Simulation summary

- HfO2 (polar orthorhombic, No. 29) doped with Ca and Nb on 6.25% and 12.5% of the cation sites respectively, fully relaxed, single Hf26Nb4Ca2O64 SQS: HSE06 hybrid DFT (remark: linear only in small fields) ε_r^S (static, mean) 24.7, static dielectric constant along the long a axis at fixed strain 20.6, ε_b at fixed strain (static) 28.6, static dielectric constant along the polar c axis at fixed strain 25.0
- P21/c monoclinic HfO2 with cation-site Al (3.12%) and anion-site H (1.56%), fully relaxed, single Hf31AlO63H SQS: DFT (PBEsol) ε_r^S (static, mean) 17.9, ε_min^S (static, smallest principal value) 14.7, intermediate principal clamped static permittivity ε^S 18.6, highest principal static k value at fixed strain 20.3
- P42/nmc tetragonal Hf0.75Zr0.25O2 containing 3.12% titanium on the metal sites, fully relaxed, single Hf23Zr8TiO64 SQS: HSE06 hybrid DFT (remark: the same calculation in r2SCAN+rVV10 missed its lab check; functionals disagree widely) ε_r^S (static, mean) 72.2, ε_min^S (static, smallest principal value) 18.0, intermediate principal clamped static permittivity ε^S 97.2, highest principal static k value at fixed strain 101.3
- polar orthorhombic (Pca21) Hf0.5Zr0.5O2 with Mg on 6.25% of the cation sites and compensating vacancies on 3.12% of the O sites, (111) film at -2% biaxial strain, one quasi-random Hf15Zr15Mg2O62 cell: DFT-LDA (remark: not checked against measurements) ε_r^S (static, mean) 23.4, through-thickness static dielectric constant at fixed strain 25.1, direction-averaged optical permittivity 5.17, static dielectric constant along the long a axis at fixed strain 19.0, ε_b at fixed strain (static) 23.1, static dielectric constant along the polar c axis at fixed strain 28.2
- P21/c monoclinic ZrO2 with cation-site Sc (3.12%) and anion-site H (1.56%), fully relaxed, single Zr31ScO63H SQS: HSE06 hybrid DFT ε_r^S (static, mean) 19.0, ε_min^S (static, smallest principal value) 16.1, intermediate principal clamped static permittivity ε^S 19.6, highest principal static k value at fixed strain 21.1
- HfO2 (polar orthorhombic, No. 29) doped with Mg and Mo on 6.25% and 6.25% of the cation sites respectively, fully relaxed, single Hf28Mg2Mo2O64 SQS: r2SCAN meta-GGA ε_r^S (static, mean) 23.7, static dielectric constant along the long a axis at fixed strain 20.2, ε_b at fixed strain (static) 25.7, static dielectric constant along the polar c axis at fixed strain 25.3
- Ruddlesden-Popper-type Sr4Ti3O10 with 1 K and 1 Ta substituting for Sr and Ti, respectively, per 2 formula units, lowest-energy arrangement found, stress-free relaxation, SG C2, a ≤ b per the ideal Ruddlesden-Popper cell, single domain at 0 K with strain fixed: DFT-LDA (remark: the same calculation in r2SCAN+rVV10 missed its lab check) average static dielectric constant 69.3, static dielectric constant along a 91.5, b-axis static dielectric constant 93.3, zero-frequency relative permittivity for E ∥ c 23.1
- tetragonal (P42/nmc) Hf0.5Zr0.5O2:Sc,H with Sc at a cation-site fraction of 6.25% and H at an anion-site fraction of 3.12%, fully relaxed, single Hf15Zr15Sc2O62H2 SQS: r²SCAN+rVV10 (remark: this method missed its lab check) ε_r^S (static, mean) 54.5, ε_min^S (static, smallest principal value) 18.2, intermediate principal clamped static permittivity ε^S 71.2, highest principal static k value at fixed strain 74.1
- polar orthorhombic (Pca21) Hf0.5Zr0.5O2 with Si on 6.25% of the cation sites and Ce on 6.25% of the cation sites, stress-free, one quasi-random Hf14Zr14Si2Ce2O64 cell: r²SCAN+rVV10 ε_r^S (static, mean) 27.0, static dielectric constant along the long a axis at fixed strain 20.4, ε_b at fixed strain (static) 27.4, static dielectric constant along the polar c axis at fixed strain 33.2